{"compound": "Hf3PtS8", "space_group": "P2/m", "system": "sheet, 2 layers", "method": "rVV10", "cleavage energy [J/m2]": 0.4}
{"compound": "MgPbBr4", "space_group": "P2/m", "system": "two-dimensional (2D) nanosheet, 2-layer slab", "method": "HSE06+D3", "cleavage energy [J/m2]": 0.1}
{"compound": "MnFeS2", "space_group": "P-4m2", "system": "two-dimensional (2D) nanosheet, 4-layer slab", "method": "rVV10", "remark": "doubtful", "cleavage energy [J/m2]": 0.5}
{"compound": "ordered In0.75Ga0.25Se", "space_group": "Cm", "system": "two-dimensional (2D) nanosheet, 2-layer slab", "method": "PET-OMAD-S+D3(BJ) (machine-learned potential)", "cleavage energy [J/m2]": 0.5}
{"compound": "Ni5AlSe2", "space_group": "I4/mmm", "system": "two-dimensional (2D) nanosheet, 3-layer slab", "method": "r²SCAN+D3(BJ)", "remark": "doubtful", "cleavage energy [J/m2]": 0.5}
{"compound": "ordered In0.875Ga0.125Se", "space_group": "R3m", "system": "two-dimensional (2D) nanosheet, layer count 1", "method": "r²SCAN+rVV10", "cleavage energy [J/m2]": 0.3}
{"compound": "CoTeI", "space_group": "P21/m", "system": "two-dimensional (2D) nanosheet, 2-layer slab", "method": "r²SCAN+rVV10", "cleavage energy [J/m2]": 0.3}
{"compound": "BiAsSe3", "space_group": "R3m", "system": "two-dimensional (2D) nanosheet, 2-layer slab", "method": "vdW-DF-C09", "cleavage energy [J/m2]": 0.4}
{"compound": "Cu2MoBr6", "space_group": "R-3", "system": "two-dimensional (2D) nanosheet, 2-layer slab", "method": "rVV10", "cleavage energy [J/m2]": 0.4}
{"compound": "PoSbBr", "space_group": "P3m1", "system": "two-dimensional (2D) nanosheet, 4-layer slab", "method": "rVV10", "cleavage energy [J/m2]": 0.7}
{"compound": "Al2S2Se", "space_group": "C2/m", "system": "sheet, 2 layers", "method": "HSE06+D3", "cleavage energy [J/m2]": 0.2}
{"compound": "WMo2ReSe8", "space_group": "Pm", "system": "two-dimensional (2D) nanosheet, layer count 1", "method": "rVV10", "cleavage energy [J/m2]": 0.5}